First-principles data

Formula	Space group	Method	Result	experiment
R-phase BiFeO3	-	r2SCAN+U, at 0 K, by one route	spontaneous polarization 103.8 μC/cm²	spontaneous polarisation 100 μC/cm²
BaZnO2	P3121	r2SCAN+rVV10	crystallographic density D_x 5.88 g/cm^3; energy relative to the most stable decomposition products 7 meV per atom; cohesive energy 4.71 eV atom⁻¹	-
langasite-type Sr3Fe3TaSi2O14	-	r2SCAN+U	V/N 13.4 A^3/atom	-
Sr2ZnN2	I4/mmm	r²SCAN	total magnetic moment per atom 0.00 μ_B/atom	-